DFT-r2SCAN gives an O atom (bonded to 1 In and 2 Ga; 3.24 Å from the defect) at an O vacancy (charge 0; the missing O was bonded to 1 In, 1 Ga and 2 Zn; nearest metals Zn at 1.4 Å, Zn at 1.7 Å, In at 2.3 Å, Ga at 2.7 Å and Ga at 3.1 Å) in a-InGaZnO4 model prepared by cooling at 3 K/ps (remark: not checked against measurements; a learned potential made the glass; includes a lasting rearrangement of the glass; with the core hole its sign may differ) an initial-state O 1s core-level shift (CLS) from the mean O binding energy in the defect-free film of 0.48 eV and an initial-state oxygen 1s core-electron binding energy minus that of the same atom without the defect of 0.23 eV.